Simulation summary

compound	space group	system	functional	result
Cs2Cu2Cd2Se3S	#8	+0.75% uniaxial strain along [100]	SevenNet-l3i5 (machine-learned potential)	energy difference ΔE with respect to the unstrained lattice 0.106 meV per atom; uniaxial stress σ (positive in tension) 0.146 GPa
AgC5N6H3	#14	-1.2% uniaxial strain along [001]	LDA	calculated VBM–CBM gap 1.27 eV
Co3Pt7	#12	-	PBEsol	E_f -0.06 eV per atom
MnVSe3	P21/m	-	TM	calculated VBM–CBM gap 0.00 eV